formula, symmetry, functional, ⟨d⟩ from the Se site to its 2 NNs [angstrom]
monoclinic NbSeBr2, C2, HSE06+D3, 2.627
monoclinic C18H12N2Se2, C2, r2SCAN+D3(BJ), 1.843
monoclinic AsSeF, P21, rVV10, 2.480
monoclinic C13H9BrN2O2Se, P21/c, r2SCAN+D3(BJ), 1.786
C12H10Se2, P21/c, HSE06+D3, 1.916